* BaCaSn2Zn2 in Cm: r²SCAN (remark: doubtful: it includes the strain energy of another functional's geometry) energy of mixing from CaZnSn and BaZnSn in the P63mc structure 13.71 meV/atom